formula	space group	system	method	remark	site energy (0.3 Å from the fault's middle towards the cation face, beside 4 C) [eV]	site energy (0.3 Å from the fault's middle towards the anion face, beside 4 Si and 6 C) [eV]	site energy (2.2 Å from the fault's middle towards the anion face, beside 4 C) [eV]	site energy (2.5 Å from the fault's middle towards the cation face, beside 3 C and 3 Si) [eV]	site energy (2.8 Å from the fault's middle towards the anion face, beside 4 Si and 6 C) [eV]	site energy (5.0 Å from the fault's middle towards the cation face, beside 3 C and 3 Si) [eV]
SiC	P63mc	interstitial Na at the single Shockley stacking fault (3,1) on (0001), 4H polytype, Zhdanov numbers counted towards the Si face, charge +1, relative to its lowest site in the bulk on the polar fault's lower-energy side	r2SCAN (VASP)	not checked against measurements; uncertain by about 0.005 eV from the potential step across the fault	1.445	1.829	1.417	0.054	1.798	0.006